Task: estimate the r2SCAN+rVV10 result for I4/mcm Mo5Ge3(110) on Pnma Sn2S3(001).
Answer: shortest interatomic distance across the interface 2.35 angstrom and interface dipole -0.54 eV

Task: estimate the r2SCAN+rVV10 result for a body-centered cubic Ta(100)/orthorhombic GeAsSe(001) junction.
Answer: shortest interatomic distance across the interface 2.54 angstrom and interface dipole -0.84 eV

Task: estimate the r2SCAN+rVV10 result for I4/m Ti4O5(101) on F-43m CdS(110).
Answer: shortest interatomic distance across the interface 2.38 angstrom and interface dipole -1.07 eV

Task: estimate the r2SCAN+rVV10 result for a L12 Ni3Si(111)/hexagonal MoTe2(0001) junction.
Answer: shortest interatomic distance across the interface 2.53 angstrom and interface dipole 1.04 eV